DFT results

(101)-oriented α-cristobalite SiO2 with a single-silanol surface concentration of 4.9 × 10¹⁴ cm⁻², C atom (in C6H18N3Zr; bonded to 3 H and N; one of 6 alike) of the adsorbed product of the step O-H* + Zr(NMe2)4 → O-Zr(NMe2)3* + HNMe2, at a coverage of 0.61/nm²; HSE06 ΔSCF on r2SCAN+rVV10 geometries (remark: not checked against measurements; the product may have lower forms); C 1s XPS chemical shift referenced to carbon bonded to 3 H and N in gaseous tetrakis(dimethylamido)zirconium(IV) -0.31 eV